Within r2SCAN+D4, AuAg3 (space group P63/mmc) (remark: doubtful: it includes the strain energy of another functional's geometry) is found to have an enthalpy of formation of -0.05 eV/atom.

Within PBEsol, Pb2STe (space group R-3m) is found to have an enthalpy of formation of -0.45 eV/atom.